Computed values

We ran r²SCAN on Ac4N2O2BrCl in Cm and found that its average nearest-neighbor distance around Cl (CN = 18) is 3.808 Å and its average nearest-neighbor distance around Br (CN = 18) is 3.811 Å.